Sr<sub>7</sub>Bi<sub>3</sub>O<sub>2</sub> [I4/mmm] / r2SCAN+rVV10 / rigidity modulus 22 GPa / elastic modulus 55 GPa